First-principles data

When rhombohedral Al₆C₃N₂ (space group R-3m, No. 166) is calculated with ωB97X, the calculated width of the largest electronic gap close to EF is 5.375 eV and the calculated occupied-unoccupied gap is 5.375 eV. When V_Mo⁰ (next to 4 Ge, 8 Mo and 2 Ti) in tetragonal Ge₂Mo₅Ti (space group P-4m2, No. 115) (32-atom simulation cell, with respect to the elemental phases) is calculated with HSE06 hybrid DFT (remark: doubtful: it includes the strain energy of another functional's geometry), the formation energy is 3.15 eV. When a neutral Sn-on-Ge antisite in SnGe2N4 (space group I-42d) (28-atom cell, from the pure elements) is calculated with GGA-PBEsol, the formation energy is 0.92 eV. We ran r2SCAN+rVV10 on a sheet of CrPS3Te (space group C2/m) (2 layers) and found that its cleavage energy is 0.28 J/m^2. When V_Se⁰ (next to 1 Ga and 3 Mn) in tetragonal CuGaMn₄Se₈ (space group I-4m2, No. 119) (28-atom simulation cell, with respect to the elemental phases) is calculated with r2SCAN+rVV10 (remark: doubtful: it includes the strain energy of another functional's geometry), the formation energy is 2.22 eV. When the hexagonal iridium(0001) surface (space group P6₃/mmc, No. 194) (15.5 Å thick) is calculated with PET-MAD-S 1.6 (machine-learned potential), the surface energy γ is 2.61 J/m^2. When monoclinic FNaO₄SZn (space group C2/c, No. 15) is calculated with r2SCAN0, the calculated width of the largest electronic gap close to EF is 7.811 eV and the calculated occupied-unoccupied gap is 7.811 eV. When a neutral Te-on-Ge antisite in PdGeTe (space group P213) (24-atom cell, from the pure elements) is calculated with PET-MAD-S 1.6 (machine-learned potential), the formation energy is 0.14 eV. We ran GGA-PBEsol on V substituting for Ta in TaW2Mo3 (space group P4/mmm) (1 in 4) and found that its ΔE_sub is 0.27 eV. When the tetragonal Al₅CuIrNi₃(110) surface (space group P4mm, No. 99) (8.2 Å thick) is calculated with HISS, the electron work function is 4.92 eV. When the rhombohedral CaNbO₃(11-20) surface (space group R3c, No. 161) (11.1 Å thick) is calculated with r2SCAN+D3(BJ)-ATM, the density of states within about 0.2 eV of the Fermi energy is 0.322 states/eV per atom. We ran r2SCAN meta-GGA on tetragonal N₄Sc₄Zr (space group I4/m, No. 87) and found that its density of states within about 0.4 eV of the Fermi energy is 0.335 states/eV per atom. We ran HSE06 hybrid DFT on N substituting for O (4-fold site) in Zn2SiO4 (space group P-3m1) (12.5% N) and found that its calculated width of the largest electronic gap close to EF is 3.234 eV, its calculated occupied-unoccupied gap is 0.000 eV, its total magnetic moment per cell is 1 μ_B and its maximum spin magnetic moment on a single atom is 0.471 μ_B. Experiment gives undoped Zn2SiO4 (willemite, R-3) a band gap of 5.4 eV. We ran GGA-PBEsol on Bi_Pt (next to 6 Te) in monoclinic Pt₂Te₃ (space group C2/m, No. 12) (sublattice concentration 1/12) and found that its ΔE_sub is 1.86 eV. We ran r2SCAN meta-GGA on Cu_Ni in tetragonal Co₂Fe₂Ga₂IrNi (space group P-4m2, No. 115) (sublattice concentration 1/4) (remark: doubtful) and found that its total magnetic moment per cell is 40.4 μ_B. We ran LAK on In_Al (5-fold site) in tetragonal Al₃LaSi (space group I4mm, No. 107) (sublattice concentration 1/15) and found that its density of states within about 0.4 eV of the Fermi energy is 0.404 states/eV per atom. When the monoclinic BeCs₂O₂(010) surface (space group C2/m, No. 12) (11.7 Å thick) is calculated with r2SCAN meta-GGA, the E_vac − E_VBM is 3.03 eV. We ran r2SCAN meta-GGA on Sn_Al in orthorhombic AlNi₅ (space group Cmmm, No. 65) (sublattice concentration 1/6) and found that its density of states within about 0.4 eV of the Fermi energy is 0.866 states/eV per atom, its spin polarization ratio near the Fermi energy is -52.79 %, its total magnetic moment per cell is 12.43 μ_B and its maximum spin magnetic moment on a single atom is 0.524 μ_B. We ran WC on the tetragonal Br₅PRb₂(100) surface (space group I4mm, No. 107) (15.4 Å thick) and found that its electron affinity χ is 3.22 eV. We ran HSE06 hybrid DFT on monoclinic Al₄As₈GaIn₃ (space group Pm, No. 6) and found that its density is 4.687 g/cm³, its ⟨dNN⟩ is 2.485 Å, its a-axis length is 7.154 Å, its b-axis lattice constant is 4.123 Å, its cell length c is 13.68 Å and its conventional unit-cell parameter β is 100.1 degrees. When a neutral Fe vacancy in FePd6Al (space group P4/mmm) (32-atom cell, from the pure elements) is calculated with r2SCAN meta-GGA, the formation energy is 1.76 eV. We ran r2SCAN meta-GGA on the trigonal Co₂Ga₃Ni(10-10) surface (space group P-3m1, No. 164) (10.5 Å thick) (remark: doubtful) and found that its surface energy γ is 1.77 J/m^2. When the rhombohedral Mo₄NbRu₂Ti(10-10) surface (space group R-3m, No. 166) (5.1 Å thick) is calculated with HSE12s, the calculated bandgap is 0.00 eV. When monoclinic Ru₈Si (space group C2/m, No. 12) is calculated with MACE-MPA-0 (machine-learned potential), the cell volume per atom is 13.8 Å3/atom. When the tetragonal MgScY₂(110) surface (space group P4mm, No. 99) (9.9 Å thick) is calculated with HSE06 hybrid DFT, the density of states within about 0.2 eV of the Fermi energy is 1.085 states/eV per atom. When the tetragonal Al₄CoIr₅(110) surface (space group P4/mmm, No. 123) (8.4 Å thick) is calculated with HSE06 hybrid DFT (remark: doubtful), the electron work function is 4.95 eV. We ran HISS on Na substituting for Ca (8-fold site) in Ca2Ir2GaSi (space group P4mm) (1 in 8) and found that its density of states within about 0.4 eV of the Fermi energy is 0.280 states/eV per atom. We ran HSEsol on the (11-20) surface of YLuO3 (space group R3c) (8.5 Å film) (remark: doubtful: it includes the strain energy of another functional's geometry) and found that its surface energy γ is 1.44 J/m^2. We ran SevenNet-l3i5 (machine-learned potential) on tetragonal AsBe₂PSr (space group I4mm, No. 107) (remark: without LO-TO splitting) and found that its highest-frequency Γ mode without LO–TO splitting is 450 cm^-1. When monoclinic MnNiSSe₃ (space group Cm, No. 8) is calculated with HSE06 hybrid DFT (remark: doubtful), the maximum spin magnetic moment on a single atom is 3.480 μ_B. When Nb_Ge in monoclinic Ga₂Ge₂O₇ (space group C2/m, No. 12) (sublattice concentration 1/6) is calculated with vdW-DF3-opt2, the calculated width of the largest electronic gap close to EF is 1.944 eV and the calculated occupied-unoccupied gap is 0.000 eV. We ran PBEsol+SOC on trigonal Ba₃Hf₂MnO₉ (space group P-3m1, No. 164) and found that its magnetic moment per atom is 0.20 Bohr magnetons per atom.